First-principles data

1. Zn3CuO4 [#221]: vdW-DF-C09 (remark: doubtful: the cell and its end members may not have kept one structure) energy of mixing from ZnO and CuO in the Fm-3m structure -1.030 meV/atom